DFT results

Formula; Space group; Case; Functional; Result
cubic perovskite YAlO3; -; -; PBE0@PBE; calculated Eg 5.38 eV
shandite-type Ni3Pb2Se2; -; (10-10) biaxial strain, ε = +1.5%; PBE; "DOS within ~0.2 eV of EF 0.546 states/eV per atom; strain energy 2.052 meV/atom; mean in-plane stress σ∥ (positive = tensile) 1.067 GPa"
In2GaAlS6; P-6m2, No. 187; at 0.5 gigapascals; PBE; "a-axis lattice constant 3.998 Å; lattice parameter c 15.44 Å; density 4.032 g/cm^3; mean nearest-neighbour distance 2.457 Å; shortest In nearest-neighbour distance 2.677 Å; maximum distance from In to its first-shell neighbors 2.684 Å"
Zn4TeSSe2; P3m1, No. 156; (0001) biaxial strain, ε = -2%; r2SCAN; average volume per atom 22.7 Å^3/atom
FeAsO4; Cmcm; -; PET-OMat-S (machine-learned potential); "Voigt–Reuss–Hill shear modulus 52.11 GPa; aggregate Young's modulus Y (VRH) 129.7 GPa; νH 0.245; polycrystalline longitudinal elastic wave velocity vl 5.902 km/s; speed of sound (shear waves, polycrystal) 3.432 km/s; Debye temperature ΘD from the average sound velocity 492.7 K"
ThTc2Si2; I4/mmm, No. 139; (001) biaxial strain, ε = +1.6%; r2SCAN; average volume per atom 18.0 Å^3/atom
MoTe2; -; sheet; rSCAN; minimum optical phonon frequency ω_min at the Γ point (imaginary modes negative) 117.7 cm-1
MgMnSe2; I4_1/amd, No. 141; -; PBE; maximum site-projected spin moment 4.293 Bohr magnetons
KYS2; R-3m; -; PBEsol; total (electronic + ionic) dielectric constant 11.9
ScInN2; R-3m; -0.8% biaxial strain in the (0001) plane; PBEsol; total (electronic + ionic) dielectric constant 40.3
SnCdSSe; Pm, No. 6; ε_biax = +3% in the (001) plane, all other strains zero; optB88-vdW; DOS within ~0.2 eV of EF 0.035 states/eV per atom
RhCo; P3m1; -; PBE; "DOS within ~0.2 eV of EF 1.257 states/eV per atom; mean Fermi velocity ⟨vF⟩ 3.014 10⁵ m/s; spin polarization P close to the Fermi level -9.14 %; maximum site-projected spin moment 1.695 Bohr magnetons"
ordered Hg0.5Zn0.5S; P3m1, No. 156; (0001) biaxial strain, ε = -1.6%; LDA; "strain energy 4.069 meV/atom; mean in-plane stress σ∥ (positive = tensile) -1.802 GPa"
V2SbTe; P-6m2, No. 187; keeping the Cr2SbTe lattice; r2SCAN; "DOS within ~0.2 eV of EF 0.607 states/eV per atom; mean Fermi velocity ⟨vF⟩ 3.115 10⁵ m/s; spin polarization P close to the Fermi level 55.15 %; maximum site-projected spin moment 2.095 Bohr magnetons"
ordered Ge0.25Si0.75O2; C2/m, No. 12; (100) biaxial strain, ε = -3%; PBE0@PBE; calculated direct gap Eg,dir 7.044 eV
Y3InAlN5; Cm, No. 8; -; GW (G0W0@PBEsol); calculated direct gap Eg,dir 2.537 eV